DFT results

Crystal  Symmetry  Functional  Result
Ir$_{4}$Zn  No. 87  r2SCAN  N(E$_{F}$) with SOC 0.48 per eV per atom; atomisation energy per atom including spin-orbit effects 5.47 eV/atom
MgNi$_{7}$Sb$_{2}$  No. 139  r2SCAN  main component V$_{zz}$ of the EFG tensor at Mg -0.29 ×10²¹ V/m²; magnesium electric field gradient (EFG) asymmetry parameter 0.00; magnitude of C$_{Q}$(Mg) 1.41 MHz; frequency of the uppermost Mg NQR line 0.424 MHz; main component V$_{zz}$ of the EFG tensor at Sb -9.50 ×10²¹ V/m²; antimony electric field gradient (EFG) asymmetry parameter 0.00
C3H10Cl2N2Pd  Pbcm  r2SCAN+rVV10 shifted to the HSE06 gap  long-wavelength limit of the optical refractive index n$_{∞}$ 1.76; high-frequency dielectric constant ε$_{∞}$ 3.11; index of refraction n for 589 nm light 1.80; birefringence Δn at long wavelengths 0.113; Δn at 589 nm 0.127; Abbe number 33
MnAu$_{6}$Sn  No. 123  r2SCAN  per-atom electron population of the occupied Sn(5p) states 2.9; E$_{F}$-referenced center of mass of the occupied Sn 5p partial DOS -3.96 eV
MnRh3Ga4  P4/mmm  r2SCAN  d ln M/d ln V 1.59; bulk modulus −V(∂P/∂V) 162 GPa
Cs$_{3}$Ge$_{2}$I$_{4}$Cl$_{3}$  No. 44  r2SCAN+rVV10  Bader partial charge averaged over Cs sites 0.84 e; Bader partial charge averaged over Ge sites 0.96 e; Bader partial charge averaged over I sites -0.59 e; Bader partial charge averaged over Cl sites -0.69 e
Ba$_{4}$PdO  No. 15  r2SCAN  mean Bader atomic volume of barium 46.2 Å³; mean Bader atomic volume of palladium 49.5 Å³; mean Bader atomic volume of oxygen 22.0 Å³
Rb₂ThF₇  C2/c  r2SCAN  formation energy relative to the convex hull 26 meV per atom; energy of cohesion 4.83 eV/atom; crystal density 5.30 g/cm³; DFT+SOC formation energy -3.470 eV/atom
Rb$_{3}$Na$_{2}$CuP$_{2}$  No. 194  r2SCAN+rVV10  nearest-neighbour Cu–P distance 2.20 angstrom; nearest-neighbour Rb–Cu distance 3.08 angstrom; nearest-neighbour Na–P distance 3.10 angstrom; nearest-neighbour Rb–P distance 3.47 angstrom
RbAg$_{2}$Zn$_{2}$Br$_{7}$  No. 155  r2SCAN+rVV10  per-atom electron population of the occupied Rb(4p) states 6.0; VBM-referenced center of mass of the occupied Rb 4p partial DOS -9.72 eV; per-atom electron population of the occupied Ag(4d) states 9.9; VBM-referenced center of mass of the occupied Ag 4d partial DOS -1.90 eV; per-atom electron population of the occupied Zn(3d) states 10; VBM-referenced center of mass of the occupied Zn 3d partial DOS -5.81 eV
TiRuSi  Pnma  r2SCAN  fraction of incident sunlight absorbed by an opaque specimen 45 %; visible light transmittance of a 10 nm film 17 %; bandwidth of hyperbolic dispersion 0.00 eV; absorptive part ε$_{2}$ of the interband dielectric function averaged from 800 to 2500 nm 33
MnTaWO$_{6}$  No. 102  r2SCAN+U shifted to the HSE06 gap  real part of the refractive index at 589 nm with the electric field perpendicular to c 3.06; refractive index n in the crystallographic c direction at λ = 589 nm 2.55
Ba$_{6}$Bi$_{2}$SbN  No. 14  r2SCAN+rVV10  main component V$_{zz}$ of the EFG tensor at Bi -10.5 ×10²¹ V/m²; bismuth electric field gradient (EFG) asymmetry parameter 0.48; magnitude of C$_{Q}$(Bi) 107 MHz; frequency of the uppermost Bi NQR line 17.6 MHz; main component V$_{zz}$ of the EFG tensor at Sb 6.34 ×10²¹ V/m²; antimony electric field gradient (EFG) asymmetry parameter 0.56
LiCdZnF$_{6}$  No. 102  r2SCAN  net magnetic moment μ 0.11 Bohr magnetons per atom
HfPt6Sb  P4/mmm  r2SCAN  mean atomic volume 16.4 Å^3/atom
AgAu$_{3}$Zn$_{6}$  No. 11  r2SCAN  formation energy -0.16 eV/atom